Calculated properties

ferroelectric Pca2_1 Hf0.5Zr0.5O2(001) film sandwiched between O-terminated IrO2(100) electrodes under short-circuit conditions, 4 cation planes thick, ordered alloy, rutile IrO2 strained to fit the film, abrupt single-domain model, polarization counted from cubic fluorite, polarity named as it started, at the interface that the polarization points away from by r²SCAN+rVV10 (remark: not checked against measurements; the film distorted out of its phase; the film reconstructed here) → density of atomic contacts across the interface between film-side Hf and electrode-side Ir 6.3 per nm², shortest Hf(film)–Ir(electrode) distance 2.99 Å, mean contact distance between the film's hafnium and the electrode's iridium atoms 3.18 Å